TM run on Bi₂AsS [No. 166], (112̄0)-oriented surface, d_slab = 6.0 Å (remark: doubtful: it includes the strain energy of another functional's geometry) finished: surface energy = 0.6 J/m²
LDA run on perovskite SrIrO3 [Pnma], (100) surface, 11.2 Å film (remark: doubtful: it includes the strain energy of another functional's geometry) finished: surface energy = 1.7 J/m²
r2SCAN run on CdHg₂Zn₂Se₅ [No. 160], (112̄0)-oriented surface, d_slab = 6.3 Å finished: surface energy = 0.3 J/m²
r2SCAN run on Pd7Ni5 [C2/m], (100) surface, 16.3 Å film finished: surface energy = 1.7 J/m²